Computed values

Q: What does vdW-DF3-opt2 give for Sr2Pt2In in C2/c?
A: The density of states within about 0.2 eV of the Fermi energy is 0.388 states/eV per atom.

Q: What does GGA-PBEsol give for Y5GeTe4 in I4/m?
A: The density of states within about 0.2 eV of the Fermi energy is 0.503 states/eV per atom, the polycrystalline shear modulus in the Voigt-Reuss-Hill approximation is 34.88 GPa, the aggregate Young's modulus Y (VRH) is 89.23 GPa, the elastic stiffness constant C11 is 140.2 GPa, the elastic stiffness constant C12 is 38.92 GPa and the elastic stiffness constant C13 is 17.20 GPa.

Task: estimate the rev-vdW-DF2 result for Mo4NbW in Cmm2.
Answer: density of states within about 0.2 eV of the Fermi energy 0.514 states/eV per atom

Q: What does GGA-PBEsol give for GaRu4Ti5 in P4/mmm (remark: doubtful)?
A: The density of states within about 0.2 eV of the Fermi energy is 0.481 states/eV per atom.

Q: What does GGA-PBEsol give for a (001) slab of Ru6TaTi5 in Immm (19.5 Å thick layer)?
A: The density of states within about 0.2 eV of the Fermi energy is 0.505 states/eV per atom.

Q: What does AM05 give for a (11-20) slab of Au2Sn3 in R-3c (10.9 Å thick layer)?
A: The density of states within about 0.2 eV of the Fermi energy is 0.491 states/eV per atom.

Q: What does GGA-PBEsol give for AlCu2 in Cmcm?
A: The density of states within about 0.2 eV of the Fermi energy is 0.287 states/eV per atom.

Task: estimate the r2SCAN+SOC result for the (110) surface of Pd2Au2Ag3 in C2/m (11.0 Å film).
Answer: density of states within about 0.2 eV of the Fermi energy 0.308 states/eV per atom